Compound; Case; Method; Remark; Result
O-site vacancy in an amorphous InGaZnO4 model cooled at 3 K/ps; site mean, EF set to the CBM, μ = ½E(O2); HSE06 (relaxed in HSE06); "a learned potential made the glass; not checked against measurements; some of its traps are shallow in r2SCAN, and may ionise in a larger cell"; formation energy (charge 0) 3.50 eV
an N vacancy near the interface of Si4O5N2 on Si(001); 3.4 Å into the amorphous Si4O5N2 from interface 1, at a site bonded to 3 Si, Fermi level at the VBM of Si, against N2 molecules; HSE06; "one site in one model; not checked against measurements"; "formation energy (charge 0) 3.45 eV; formation energy (charge -1) 4.52 eV"
BC adsorbed on Ir(211); -; rev-vdW-DF2; this method missed its lab check; formation energy (against BH3(g), CH4(g) and H2(g)) -0.65 eV
SiBr2CH3 adsorbed on Si-terminated TiSi(210) (axes b < c < a); -; rev-vdW-DF2; this method missed its lab check; formation energy (against CH4(g), SiH4(g), HBr(g) and H2(g)) -3.13 eV
NH2 adsorbed on Rh(111) precovered with 9.9 O per nm²; 1.01 nm² cell; optB88-vdW//rev-vdW-DF2; "the same calculation in rev-vdW-DF2 missed its lab check on clean surfaces; the layer rearranges into a higher form than its reference, and a lower one may exist; the search may have missed a lower arrangement of the layer"; "formation energy (against NH3(g) and H2(g)) 0.23 eV; change in adsorption energy from the clean surface (positive if weaker) 0.72 eV"
CN adsorbed on Al/Ni-terminated NiAl(110) precovered with 6.4 CN per nm²; simulation cell of 0.94 nm² in the surface plane; rev-vdW-DF2; "this method missed its lab check on clean surfaces; the layer rearranges into a higher form than its reference, and a lower one may exist"; "formation energy (against CH4(g), NH3(g) and H2(g)) 3.10 eV; change in adsorption energy from the clean surface (positive if weaker) 0.83 eV"
CH3C(O)NC/Cu(111) adsorption system; -; optB88-vdW//rev-vdW-DF2; the same calculation in rev-vdW-DF2 missed its lab check; formation energy (against CH4(g), NH3(g), H2O(g) and H2(g)) 4.72 eV
an O vacancy in amorphous In-Ga oxide (In:Ga = 3:1); mean over 4 sites with 2 In + 2 Ga around the O site, Fermi level at the conduction band minimum, against ½O2; HSE06; "a learned potential made the glass; not checked against measurements"; formation energy (charge +2) 2.47 eV